DFT results

Within DFT (r2SCAN), a Zn atom (bonded to 4 O; 2.48 Å from the defect) at interstitial H (charge +1; as a hydroxyl; nearest metals Zn at 2.4 Å, Zn at 2.5 Å, Zn at 2.7 Å, Zn at 2.8 Å and Ga at 3.1 Å) in a-InGaZnO (In:Ga:Zn = 3:1:2) (remark: such values missed their lab check; a learned potential made the glass) is found to have a ⁶⁷Zn quadrupole coupling C_Q (eQV_zz/h) of -34.9 MHz and an EFG tensor asymmetry of 0.89.
A Zn atom (bonded to 4 O at 1.97 to 2.04 Å) in amorphous In-Zn oxide (In:Zn = 1:2) (defect-free, quenched sample 5) was studied in r2SCAN with semicore states (remark: such values missed their lab check; a learned potential made the glass), where its ⁶⁷Zn quadrupole coupling C_Q (eQV_zz/h) equals 22.6 MHz.
Within r2SCAN with semicore states, a Zn atom (bonded to 4 O at 1.95 to 2.12 Å) in amorphous gallium zinc oxide with an atomic Ga:Zn ratio of 1:2 (quenched structure 5, no defects) (remark: such values missed their lab check; a learned potential made the glass) is found to have a ⁶⁷Zn quadrupole coupling C_Q (eQV_zz/h) of 26.0 MHz.
A Zn atom (bonded to 4 O; 3.40 Å from the defect) at an O vacancy (charge +2; the missing O was bonded to 2 In and 2 Zn; nearest metals In at 2.4 Å, In at 2.5 Å, Zn at 2.6 Å, Zn at 2.6 Å and Zn at 3.4 Å) in amorphous In-Zn oxide (In:Zn = 1:5) was studied in LAK on r2SCAN geometries (remark: such values missed their lab check; a learned potential made the glass), where its ⁶⁷Zn quadrupole coupling C_Q (eQV_zz/h) equals 19.1 MHz.
Within DFT (r2SCAN), a Zn atom (neighbours O at 1.81, 1.89 and 2.01 Å; nearest metal Zn at 2.70 Å; 2.38 Å from the defect) at an O vacancy (charge +2; the missing O was bonded to 4 Zn; nearest metals Zn at 2.4 Å, Zn at 2.8 Å, Zn at 3.0 Å, Zn at 3.1 Å and Ga at 3.6 Å) in a-InGaZnO (In:Ga:Zn = 1:3:6) (remark: such values missed their lab check; a learned potential made the glass; includes a lasting rearrangement of the glass) is found to have a ⁶⁷Zn quadrupole coupling C_Q (eQV_zz/h) of 52.3 MHz and an EFG tensor asymmetry of 0.71.
Within LAK on r2SCAN geometries, a Zn atom (bonded to 4 O; 3.15 Å from the defect) at an O vacancy (charge +2; the missing O was bonded to 2 Ga and 1 Zn; nearest metals Zn at 1.6 Å, Ga at 2.2 Å, Ga at 2.6 Å, Zn at 3.2 Å and Ga at 3.3 Å) in amorphous gallium zinc oxide with an atomic Ga:Zn ratio of 1:1 (remark: such values missed their lab check; a learned potential made the glass; includes a lasting rearrangement of the glass) is found to have a ⁶⁷Zn quadrupole coupling C_Q (eQV_zz/h) of 42.2 MHz.
A Zn atom (bonded to 5 O at 2.01 to 2.47 Å) in amorphous gallium zinc oxide with an atomic Ga:Zn ratio of 1:5 (quenched structure 6, no defects) was studied in LAK on r2SCAN geometries (remark: such values missed their lab check; a learned potential made the glass), where its ⁶⁷Zn quadrupole coupling C_Q (eQV_zz/h) equals -16.5 MHz.
Within DFT (r2SCAN), a Zn atom (bonded to 4 O; 3.74 Å from the defect) at an O vacancy (charge 0; the missing O was bonded to 3 In; nearest metals In at 1.6 Å, In at 1.9 Å, In at 2.1 Å, In at 3.6 Å and In at 3.6 Å) in amorphous In-Zn oxide (In:Zn = 5:1) (remark: such values missed their lab check; a learned potential made the glass) is found to have a ⁶⁷Zn quadrupole coupling C_Q (eQV_zz/h) of -25.2 MHz and an EFG tensor asymmetry of 0.83.
A Zn atom (bonded to 4 O; 3.56 Å from the defect) at an O vacancy holding one H (charge -1; as H on metal; the missing O was bonded to 2 In and 2 Zn; nearest metals In at 1.4 Å, In at 2.3 Å, Zn at 2.4 Å, Zn at 3.1 Å and Zn at 3.1 Å) in a-InGaZnO (In:Ga:Zn = 2:1:3) was studied in LAK on r2SCAN geometries (remark: such values missed their lab check; a learned potential made the glass; it may ionize in a larger cell; metals trap two of the electrons, and in HSE06 such forms are almost never as stable as charge +1; the sign means little, as η is near 1), where its ⁶⁷Zn quadrupole coupling C_Q (eQV_zz/h) equals 21.4 MHz.
A Zn atom (with a share of the trapped electrons; neighbours O at 1.99, 1.99 and 2.10 Å; nearest metal In at 2.63 Å; 2.35 Å from the defect) at interstitial H (charge -1; as a hydroxyl; nearest metals Zn at 2.3 Å, Zn at 2.7 Å, Zn at 2.7 Å, Ga at 2.8 Å and In at 2.8 Å) in a-InGaZnO (In:Ga:Zn = 1:1:4) was studied in HSE06 on r2SCAN geometries (remark: such values missed their lab check; a learned potential made the glass; metals trap two of the electrons, and in HSE06 such forms are almost never as stable as charge +1; includes a lasting rearrangement of the glass), where its ⁶⁷Zn quadrupole coupling C_Q (eQV_zz/h) equals 19.2 MHz and its EFG tensor asymmetry equals 0.43.
Within LAK on r2SCAN geometries, a Zn atom (bonded to 4 O; 3.19 Å from the defect) at an O vacancy holding one H (charge -1; as H on metal; the missing O was bonded to 1 In and 3 Zn; nearest metals Zn at 1.3 Å, In at 2.0 Å, Zn at 2.1 Å, Zn at 2.3 Å and Zn at 3.1 Å) in amorphous In-Zn oxide (In:Zn = 1:3) (remark: such values missed their lab check; a learned potential made the glass; it may ionize in a larger cell; metals trap two of the electrons, and in HSE06 such forms are almost never as stable as charge +1) is found to have a ⁶⁷Zn quadrupole coupling C_Q (eQV_zz/h) of 27.8 MHz.
A Zn atom (bonded to 4 O at 1.95 to 1.99 Å) in amorphous In-Zn oxide (In:Zn = 1:1) (defect-free, quenched sample 5) was studied in r2SCAN with semicore states (remark: such values missed their lab check; a learned potential made the glass), where its ⁶⁷Zn quadrupole coupling C_Q (eQV_zz/h) equals 13.3 MHz.
A Zn atom (bonded to 4 O; 2.29 Å from the defect) at an O vacancy holding one H (charge +1; as H on metal; the missing O was bonded to 2 In and 2 Zn; nearest metals Zn at 1.5 Å, In at 2.2 Å, In at 2.3 Å, Zn at 2.3 Å and Zn at 3.4 Å) in a-InGaZnO (In:Ga:Zn = 3:1:1) was studied in DFT (r2SCAN) (remark: such values missed their lab check; a learned potential made the glass), where its ⁶⁷Zn quadrupole coupling C_Q (eQV_zz/h) equals 23.8 MHz and its EFG tensor asymmetry equals 0.68.
A Zn atom (bonded to 4 O; 3.61 Å from the defect) at an O vacancy holding two H (charge 0; as two H on metals; the missing O was bonded to 2 Ga and 1 Zn; nearest metals Ga at 1.8 Å, Ga at 2.4 Å, Zn at 2.6 Å, Ga at 3.0 Å and Ga at 3.6 Å) in a-InGaZnO (In:Ga:Zn = 1:4:1) was studied in HSE06 on r2SCAN geometries (remark: such values missed their lab check; a learned potential made the glass; includes a lasting rearrangement of the glass), where its ⁶⁷Zn quadrupole coupling C_Q (eQV_zz/h) equals -22.3 MHz.
Within LAK on r2SCAN geometries, a Zn atom (bonded to 4 O at 1.90 to 2.12 Å) in amorphous In-Ga-Zn oxide (In:Ga:Zn = 3:2:1) (defect-free, quenched sample 4) (remark: such values missed their lab check; a learned potential made the glass) is found to have a ⁶⁷Zn quadrupole coupling C_Q (eQV_zz/h) of 26.9 MHz.
A Zn atom (bonded to 4 O and 1 H; to 4 O without the defect; 2.21 Å from the defect) at an O vacancy holding one H (charge -1; as H on metal; the missing O was bonded to 1 In, 1 Ga and 2 Zn; nearest metals Ga at 1.7 Å, Zn at 1.9 Å, In at 2.1 Å, Zn at 2.2 Å and Zn at 3.4 Å) in InGaZnO<sub>4</sub> (amorphous, quench rate = 270 K/ps) was studied in LAK on r2SCAN geometries (remark: such values missed their lab check; a learned potential made the glass; metals trap two of the electrons, and in HSE06 such forms are almost never as stable as charge +1), where its ⁶⁷Zn quadrupole coupling C_Q (eQV_zz/h) equals 20.3 MHz.
A Zn atom (bonded to 4 O; 3.60 Å from the defect) at interstitial H (charge +1; as a hydroxyl; nearest metals Ga at 2.6 Å, In at 2.7 Å, In at 2.8 Å, In at 2.9 Å and Zn at 3.3 Å) in a-InGaZnO (In:Ga:Zn = 5:1:6) was studied in DFT (r2SCAN) (remark: such values missed their lab check; a learned potential made the glass), where its ⁶⁷Zn quadrupole coupling C_Q (eQV_zz/h) equals -24.7 MHz and its EFG tensor asymmetry equals 0.28.
A Zn atom (bonded to 4 O; 3.61 Å from the defect) at interstitial H (charge -1; as H on metal; nearest metals Ga at 1.6 Å, Ga at 1.6 Å, Ga at 2.9 Å, Ga at 3.0 Å and Ga at 3.3 Å) in amorphous Ga-Zn oxide (Ga:Zn = 5:1) was studied in HSE06 on r2SCAN geometries (remark: such values missed their lab check; a learned potential made the glass; usually not the lowest form at this charge), where its ⁶⁷Zn quadrupole coupling C_Q (eQV_zz/h) equals 26.4 MHz.
Within HSE06 on r2SCAN geometries, a Zn atom (bonded to 5 O; 2.93 Å from the defect) at an O vacancy (charge 0; the missing O was bonded to 1 In, 1 Ga and 2 Zn; nearest metals Ga at 1.6 Å, In at 1.6 Å, Zn at 2.7 Å, Zn at 2.9 Å and Ga at 3.1 Å) in a-InGaZnO (In:Ga:Zn = 1:1:2) (remark: such values missed their lab check; a learned potential made the glass) is found to have a ⁶⁷Zn quadrupole coupling C_Q (eQV_zz/h) of 16.3 MHz.
Within HSE06 on r2SCAN geometries, a Zn atom (bonded to 4 O; 3.51 Å from the defect) at an O vacancy holding one H (charge -1; as H on metal; the missing O was bonded to 1 In and 2 Ga; nearest metals Ga at 1.9 Å, Ga at 2.0 Å, In at 2.3 Å, In at 3.0 Å and Zn at 3.5 Å) in a-InGaZnO (In:Ga:Zn = 2:1:1) (remark: such values missed their lab check; a learned potential made the glass; it may ionize in a larger cell; metals trap two of the electrons, and in HSE06 such forms are almost never as stable as charge +1; the sign means little, as η is near 1) is found to have a ⁶⁷Zn quadrupole coupling C_Q (eQV_zz/h) of -23.3 MHz.
A Zn atom (bonded to 5 O at 1.99 to 2.20 Å) in amorphous gallium zinc oxide with an atomic Ga:Zn ratio of 2:1 (quenched structure 5, no defects) was studied in LAK on r2SCAN geometries (remark: such values missed their lab check; a learned potential made the glass), where its ⁶⁷Zn quadrupole coupling C_Q (eQV_zz/h) equals -11.6 MHz.
Within DFT (r2SCAN), a Zn atom (neighbours O at 1.92, 1.95 and 1.97 Å; H at 1.81 Å; nearest metal Zn at 3.06 Å; 1.81 Å from the defect) at interstitial H (charge -1; as H on metal; nearest metals Zn at 1.8 Å, In at 1.9 Å, Zn at 2.3 Å, Zn at 2.9 Å and In at 3.5 Å) in amorphous indium zinc oxide with an atomic In:Zn ratio of 2:1 (remark: such values missed their lab check; a learned potential made the glass; usually not the lowest form at this charge) is found to have a ⁶⁷Zn quadrupole coupling C_Q (eQV_zz/h) of 27.1 MHz and an EFG tensor asymmetry of 0.60.